DFT results

When a Hf atom (bonded to 4 Cl, and to 2 O of the surface) of intact adsorbed HfCl4 on bare monoclinic HfO2(001) (coverage 0.95 per nm²) is calculated with r²SCAN ΔSCF on r²SCAN+rVV10 geometries (remark: its lab check passed, but had no case like this; the surface is metastable, as it has a lower form; partly dissociated, with a bond stretched by over 18%; a bond of the surface opens; less sure for a transition metal in a compound), the core-level Hf 4f7/2 binding-energy shift (relative to the substrate's own line) is 0.29 eV, the initial-state part of the Hf 4f7/2 shift (relative to the substrate's own line) is 0.22 eV and the final-state (screening) part of the Hf 4f7/2 shift (relative to the substrate's own line) is 0.07 eV.